Crystal; Symmetry; Case; Theory; Remark; Result
monoclinic HfO2; P21/c; Nb on Hf's site, charge +1, no free-carrier scattering, 1e20 defects/cm³, averaged over directions; r2SCAN + T-matrix and Boltzmann transport; "this method missed its lab check on dopants that give free carriers; the defect's scattering is probably a little low; the host's anharmonic force constants fit less well than usual"; "lattice thermal conductivity at 300 K with a boundary scattering length of 20 nm 5.17 W/m·K; lattice thermal conductivity at 300 K with a boundary scattering length of 100 nm 8.04 W/m·K; lattice thermal conductivity at 300 K with a boundary scattering length of 1000 nm 11.1 W/m·K"
amorphous oxide with a metal composition of In:Ga:Zn = 2:2:1; -; "O atom (bonded to 2 Ga and 1 Zn; 2.88 Å from the defect) at interstitial H (charge -1; as H on metal; nearest metals Zn at 1.6 Å, In at 2.0 Å, In at 3.3 Å, Ga at 3.4 Å and In at 3.6 Å)"; r2SCAN; "not checked against measurements; a learned potential made the glass; usually not the lowest form at this charge; includes a lasting rearrangement of the glass; without the cell's charged background, about 0.2 eV higher per unit of positive charge; with the core hole its sign may differ"; "initial-state contribution to the O 1s binding energy shift from the average over O atoms in the defect-free film -0.10 eV; initial-state O 1s core-level binding energy shift relative to the same atom in the defect-free structure -0.27 eV"
the reaction CH2CHO* → CH2CO* + H* on Mo(110); -; -; RPBE//rev-vdW-DF2; not checked against measurements; reaction energy at infinite separation of the adsorbed species -0.28 eV
monoclinic ZrO2; P21/c; Cr on Zr's site; DD-RSH-CAM; this method missed its lab check; "maximum stable charge state, q_max 2 e; lowest thermodynamically stable charge state -2 e"